{"formula": "a-GaZnO (Ga:Zn = 2:1)", "case": "Ga atom (bonded to 5 O at 1.91 to 1.97 Å), defect-free, quenched sample 5", "xc": "r2SCAN", "remark": "such values missed their lab check; a learned potential made the glass", "quadrupole coupling C_Q of ⁷¹Ga [MHz]": 13.6, "field-gradient asymmetry η": 0.56}
{"formula": "a-GaZnO (Ga:Zn = 1:2)", "case": "Ga atom (bonded to 4 O; 2.45 Å from the defect) at an O vacancy holding two H (charge +2; as one H on metal and a hydroxyl; the missing O was bonded to 4 Zn; nearest metals Zn at 1.8 Å, Zn at 1.9 Å, Zn at 2.1 Å, Zn at 2.4 Å and Zn at 3.4 Å)", "xc": "HSE06 on r²SCAN geometries", "remark": "such values missed their lab check; a learned potential made the glass", "quadrupole coupling C_Q of ⁷¹Ga [MHz]": 24.5}
{"formula": "non-crystalline In–Ga–Zn oxide with [In]:[Ga]:[Zn] = 1:4:1", "case": "Ga atom (bonded to 4 O; 3.71 Å from the defect) at interstitial H (charge -1; as H on metal; nearest metals Ga at 1.7 Å, Zn at 1.8 Å, Ga at 2.8 Å, Ga at 3.0 Å and Ga at 3.1 Å)", "xc": "r2SCAN", "remark": "such values missed their lab check; a learned potential made the glass; usually not the lowest form at this charge", "quadrupole coupling C_Q of ⁷¹Ga [MHz]": 12.9, "field-gradient asymmetry η": 0.31}
{"formula": "amorphous In-Ga-Zn oxide (In:Ga:Zn = 2:3:1)", "case": "Ga atom (bonded to 5 O; 3.10 Å from the defect) at an O vacancy holding two H (charge +2; as one H on metal and a hydroxyl; the missing O was bonded to 1 In and 2 Ga; nearest metals Ga at 1.9 Å, In at 1.9 Å, Ga at 3.1 Å, Ga at 3.2 Å and Ga at 3.6 Å)", "xc": "HSE06 on r²SCAN geometries", "remark": "such values missed their lab check; a learned potential made the glass; includes a lasting rearrangement of the glass", "quadrupole coupling C_Q of ⁷¹Ga [MHz]": 15.3}
{"formula": "a-InGaO (In:Ga = 1:2)", "case": "Ga atom (bonded to 5 O; 2.47 Å from the defect) at interstitial H (charge +1; as a hydroxyl; nearest metals Ga at 2.3 Å, Ga at 2.5 Å, Ga at 2.6 Å, In at 2.8 Å and In at 2.9 Å)", "xc": "r2SCAN", "remark": "such values missed their lab check; a learned potential made the glass", "quadrupole coupling C_Q of ⁷¹Ga [MHz]": -15.5, "field-gradient asymmetry η": 0.70}
{"formula": "a-InGaO (In:Ga = 1:1)", "case": "Ga atom (neighbours O at 1.86, 1.87, 2.00 and 2.03 Å; H at 1.65 Å; nearest metal In at 3.05 Å; 1.65 Å from the defect) at an O vacancy holding one H (charge +1; as H on metal; the missing O was bonded to 1 In and 2 Ga; nearest metals Ga at 1.9 Å, In at 2.2 Å, Ga at 2.4 Å, Ga at 2.9 Å and Ga at 3.5 Å)", "xc": "LAK on r²SCAN geometries", "remark": "such values missed their lab check; a learned potential made the glass", "quadrupole coupling C_Q of ⁷¹Ga [MHz]": 19.5, "field-gradient asymmetry η": 0.77}
{"formula": "a-GaZnO (Ga:Zn = 5:1)", "case": "Ga atom (bonded to 4 O; 2.34 Å from the defect) at interstitial H (charge -1; as a hydroxyl; nearest metals Ga at 2.3 Å, Ga at 2.4 Å, Ga at 2.6 Å, Zn at 2.7 Å and Ga at 3.1 Å)", "xc": "LAK on r²SCAN geometries", "remark": "such values missed their lab check; a learned potential made the glass; metals trap two of the electrons", "quadrupole coupling C_Q of ⁷¹Ga [MHz]": 17.0}
{"formula": "amorphous In-Ga oxide (In:Ga = 1:5)", "case": "Ga atom (bonded to 5 O; 3.46 Å from the defect) at an O vacancy (charge +2; the missing O was bonded to 3 Ga; nearest metals Ga at 1.4 Å, Ga at 2.2 Å, Ga at 2.4 Å, Ga at 3.4 Å and Ga at 3.5 Å)", "xc": "r2SCAN", "remark": "such values missed their lab check; a learned potential made the glass; the structure isn't a minimum in HSE06; includes a lasting rearrangement of the glass", "quadrupole coupling C_Q of ⁷¹Ga [MHz]": 21.3, "field-gradient asymmetry η": 0.22}
{"formula": "a-GaZnO (Ga:Zn = 1:1)", "case": "Ga atom (bonded to 4 O; 3.65 Å from the defect) at an O vacancy (charge 0; the missing O was bonded to 2 Ga and 1 Zn; nearest metals Ga at 1.5 Å, Ga at 1.6 Å, Zn at 2.3 Å, Zn at 3.3 Å and Ga at 3.6 Å)", "xc": "HSE06 on r²SCAN geometries", "remark": "such values missed their lab check; a learned potential made the glass", "quadrupole coupling C_Q of ⁷¹Ga [MHz]": 16.7}
{"formula": "Ga₂O₃ in the amorphous state", "case": "Ga atom (bonded to 4 O; 3.39 Å from the defect) (the lower in coupling of 2 such) at interstitial H (charge -1; as a hydroxyl; nearest metals Ga at 2.4 Å, Ga at 2.6 Å, Ga at 3.0 Å, Ga at 3.4 Å and Ga at 3.4 Å)", "xc": "HSE06 on r²SCAN geometries", "remark": "such values missed their lab check; a learned potential made the glass; metals trap two of the electrons; includes a lasting rearrangement of the glass", "quadrupole coupling C_Q of ⁷¹Ga [MHz]": -21.1}